Computed values

trigonal Cl6 Li1 Rb2 Rh1 (No. 164), (10-10) surface plane, 11.9 Å film by PET-MAD-S 1.6 (machine-learned potential) => E_surf 0.15 J m⁻²
orthorhombic Mg1 O2 Zn1 (No. 65), (100) surface plane, 7.9 Å film by PBE => E_surf 2.67 J m⁻²
tetragonal Ga6 Ta1 Y1 (No. 107), (100) surface plane, 10.0 Å film by r²SCAN (remark: doubtful: it includes the strain energy of another functional's geometry) => E_surf 1.14 J m⁻²
NaCO2 (P21/c), (001) surface, 15.6 Å film by r2SCAN+rVV10 (remark: doubtful: it includes the strain energy of another functional's geometry) => E_surf 2.01 J m⁻²
monoclinic Pd1 Pt1 Se4 (No. 14), (010) surface plane, 5.8 Å film by revPBE (remark: doubtful: it includes the strain energy of another functional's geometry) => E_surf 0.56 J m⁻²
4H-ZnS, (11-20) surface plane, 9.6 Å film by PBE => E_surf 0.39 J m⁻²
orthorhombic B1 Ni1 (No. 63), (001) surface plane, 10.4 Å film by r²SCAN (remark: doubtful: it includes the strain energy of another functional's geometry) => E_surf 2.66 J m⁻²
tetragonal WSi2 (I4/mmm), (001) surface, 3.9 Å film by r²SCAN (remark: doubtful: it includes the strain energy of another functional's geometry) => E_surf 2.58 J m⁻²
Co2PBr (P-6m2), (11-20) surface, 4.9 Å film by PET-OMat-S (machine-learned potential) => E_surf 0.52 J m⁻²
HfNbC2 (P-6m2), (11-20) surface, 8.0 Å film by SevenNet-l3i5 (machine-learned potential) => E_surf 2.57 J m⁻²
rhombohedral Al2 Ru4 Ta1 Ti1 (No. 166), (11-20) surface plane, 8.6 Å film by r²SCAN (remark: doubtful: it includes the strain energy of another functional's geometry) => E_surf 2.71 J m⁻²
Pb2SSe (R-3m), (11-20) surface, 6.4 Å film by r²SCAN (remark: doubtful: it includes the strain energy of another functional's geometry) => E_surf 0.62 J m⁻²
cubic B6 Ce1 (No. 221), (111) surface plane, 7.1 Å film by PBEsol => E_surf 1.77 J m⁻²
RuNiCu (I4mm), (110) surface, 7.3 Å film by PBE => E_surf 2.18 J m⁻²
monoclinic F1 N1 Zr1 (No. 14), (001) surface plane, 7.9 Å film by PBEsol => E_surf 2.09 J m⁻²
MoSi2-type Zr2Pd, (100) surface plane, 6.6 Å film by PBEsol => E_surf 2.07 J m⁻²